Pu2BrCl8 in P-1; r²SCAN+rVV10; barycentre of the filled part of the Cl 3p band referenced to the valence band edge Ev -1.86 eV
Ag2Te2S5 in Ima2; r²SCAN+rVV10; barycentre of the filled part of the S 3p band referenced to the valence band edge Ev -2.86 eV
monoclinic RbLiSnCl4 in P21/m, No. 11; r²SCAN+rVV10; barycentre of the filled part of the Cl 3p band referenced to the valence band edge Ev -2.05 eV
monoclinic KEuVSe4 in P21/m, No. 11; r²SCAN+rVV10; barycentre of the filled part of the V 3d band referenced to the valence band edge Ev -3.19 eV; occupation n_4p per Se atom 4.6; barycentre of the filled part of the Se 4p band referenced to the valence band edge Ev -2.97 eV
tetragonal RbSn2BrCl4 in I4/mcm, No. 140; r²SCAN+rVV10; barycentre of the filled part of the Br 4p band referenced to the valence band edge Ev -2.28 eV; occupation n_3p per Cl atom 5.5; barycentre of the filled part of the Cl 3p band referenced to the valence band edge Ev -2.02 eV
monoclinic Cs2U3S8 in C2/m, No. 12; r²SCAN+rVV10; barycentre of the filled part of the S 3p band referenced to the valence band edge Ev -2.61 eV
trigonal Cs3Ca2InCl9 in P-3m1, No. 164; r²SCAN+rVV10; barycentre of the filled part of the Cl 3p band referenced to the valence band edge Ev -4.01 eV
monoclinic TlAgCo2Cl6 in C2/c, No. 15; r²SCAN+U+rVV10; barycentre of the filled part of the Co 3d band referenced to the valence band edge Ev -3.75 eV; occupation n_3p per Cl atom 5.6; barycentre of the filled part of the Cl 3p band referenced to the valence band edge Ev -2.88 eV
triclinic AuTeBr8 in P-1, No. 2; r²SCAN+rVV10; barycentre of the filled part of the Br 4p band referenced to the valence band edge Ev -1.89 eV
orthorhombic HoTeI in Pmmn, No. 59; r²SCAN+rVV10; barycentre of the filled part of the I 5p band referenced to the valence band edge Ev -2.26 eV
La4Cu6MnS10 in P-1; r²SCAN; barycentre of the filled part of the Mn 3d band referenced to the valence band edge Ev -3.14 eV; occupation n_3p per S atom 4.8; barycentre of the filled part of the S 3p band referenced to the valence band edge Ev -3.45 eV
triclinic USeBr in P-1, No. 2; r²SCAN+rVV10; barycentre of the filled part of the Br 4p band referenced to the valence band edge Ev -4.68 eV
LaZn3As3 in R-3; r²SCAN; barycentre of the filled part of the As 4s band referenced to the valence band edge Ev -10.78 eV; occupation n_4p per As atom 4.3; barycentre of the filled part of the As 4p band referenced to the valence band edge Ev -2.58 eV
monoclinic RbInSe2 (rubidium indium diselenide) in C2/c, No. 15; r²SCAN+rVV10; barycentre of the filled part of the Se 4p band referenced to the valence band edge Ev -1.34 eV
KPu2I6 in P-31m; r²SCAN+U; barycentre of the filled part of the I 5p band referenced to the valence band edge Ev -3.46 eV
CsPbMnCl6 in P1; r²SCAN+U+rVV10; barycentre of the filled part of the Mn 3d band referenced to the valence band edge Ev -3.71 eV; occupation n_3p per Cl atom 5.5; barycentre of the filled part of the Cl 3p band referenced to the valence band edge Ev -1.93 eV
orthorhombic KTl2VS4 in Pmn21, No. 31; r²SCAN+rVV10; barycentre of the filled part of the V 3d band referenced to the valence band edge Ev -2.56 eV; occupation n_3p per S atom 4.6; barycentre of the filled part of the S 3p band referenced to the valence band edge Ev -2.19 eV
Rb3CaSn2Br9 in P-3m1; r²SCAN+rVV10; barycentre of the filled part of the Br 4p band referenced to the valence band edge Ev -2.88 eV
Cs2LiLuAs2 in Ibam; r²SCAN+rVV10; barycentre of the filled part of the As 4s band referenced to the valence band edge Ev -9.30 eV; occupation n_4p per As atom 4.4; barycentre of the filled part of the As 4p band referenced to the valence band edge Ev -1.18 eV
triclinic UHBr6 in P-1, No. 2; r²SCAN+rVV10; barycentre of the filled part of the Br 4p band referenced to the valence band edge Ev -1.78 eV
monoclinic Hg3NpSe2Cl6 in C2/m, No. 12; r²SCAN+U; barycentre of the filled part of the Se 4p band referenced to the valence band edge Ev -2.03 eV; occupation n_3p per Cl atom 5.4; barycentre of the filled part of the Cl 3p band referenced to the valence band edge Ev -1.91 eV
CuGaTe4Cl4 in P21/c; r²SCAN+rVV10; barycentre of the filled part of the Te 5s band referenced to the valence band edge Ev -11.46 eV; occupation n_5p per Te atom 4.0; barycentre of the filled part of the Te 5p band referenced to the valence band edge Ev -3.16 eV; occupation n_3p per Cl atom 5.4; barycentre of the filled part of the Cl 3p band referenced to the valence band edge Ev -3.70 eV
rhombohedral C18H48Ge5 in R3, No. 146; r²SCAN+rVV10; barycentre of the filled part of the H 1s band referenced to the valence band edge Ev -4.98 eV
cubic K6YbI8 in Fm-3m, No. 225; r²SCAN+rVV10; barycentre of the filled part of the I 5p band referenced to the valence band edge Ev -4.24 eV